1. gaseous SiPh(OMe)2, name: dimethoxo(phenyl)silicon: ωB97M-V//ωB97X-D3(BJ) Si 3p character of the orbital vacated on vertical ionization 42 %, Si 3s character of the orbital vacated on vertical ionization 19 %, O 2p character of the orbital vacated on vertical ionization 17 %, C 2p character of the orbital vacated on vertical ionization 13 %, share of the vertical-ionization hole orbital not accounted for by the isolated atoms' occupied shells 5 %, r_rms of the orbital vacated on vertical ionisation 1.9 Å
2. gaseous SiCl(NMe2)2, name: chlorobis(dimethylamido)silicon: ωB97M-V//ωB97X-D3(BJ) Si 3p character of the orbital vacated on vertical ionization 35 %, N 2p character of the orbital vacated on vertical ionization 20 %, Si 3s character of the orbital vacated on vertical ionization 20 %, Cl 3p character of the orbital vacated on vertical ionization 11 %, share of the vertical-ionization hole orbital not accounted for by the isolated atoms' occupied shells 4 %, r_rms of the orbital vacated on vertical ionisation 1.9 Å
3. gaseous Sc(SiH3)Cl2, name: dichloro(silyl)scandium: ωB97M-V//ωB97X-D3(BJ) Si 3p character of the orbital vacated on vertical ionization 60 %, Sc 3d character of the orbital vacated on vertical ionization 11 %, H 1s character of the orbital vacated on vertical ionization 10 %, Sc 4s character of the orbital vacated on vertical ionization 7 %, share of the vertical-ionization hole orbital not accounted for by the isolated atoms' occupied shells 7 %, r_rms of the orbital vacated on vertical ionisation 1.7 Å
4. gaseous Si(nBu)F2, name: butyldifluorosilicon: ωB97M-V//ωB97X-D3(BJ) Si 3p character of the orbital vacated on vertical ionization 41 %, Si 3s character of the orbital vacated on vertical ionization 22 %, C 2p character of the orbital vacated on vertical ionization 13 %, F 2p character of the orbital vacated on vertical ionization 11 %, H 1s character of the orbital vacated on vertical ionization 5 %, share of the vertical-ionization hole orbital not accounted for by the isolated atoms' occupied shells 6 %